Calculated properties

* amorphous InGaZnO4, In atom (bonded to 5 O; 2.72 Å from the defect) at an O vacancy holding one H (charge +1; as H on metal; the missing O was bonded to 2 In and 1 Ga; nearest metals Ga at 1.9 Å, In at 2.1 Å, In at 2.7 Å, In at 3.5 Å and In at 3.6 Å): r2SCAN (remark: not checked against measurements; a learned potential made the glass; without the cell's charged background, about 0.2 eV higher per unit of positive charge; with the core hole its sign may differ) In 1s XPS binding energy shift (initial-state approximation) referenced to the mean of all In sites in the defect-free film 0.27 eV, In 1s binding energy shift in the initial-state approximation, relative to the same atom without the defect 0.36 eV